MoWGe4 (space group Cmmm), 1 + 1 superlattice; PBEsol+DMFT; max. long-lived d moment (PM state) 0.051 μ_B; largest instantaneous d-shell magnetic moment 1.709 μ_B; quasiparticle mass enhancement 1.041
NiPtGe<sub>4</sub> (space group P2/m), periodic 1/1 multilayer; DFT (r2SCAN); average distance d<sub>avg</sub> from Pt to the 6 nearest atoms 2.545 Å; average distance d<sub>avg</sub> from Ni to the 6 nearest atoms 2.392 Å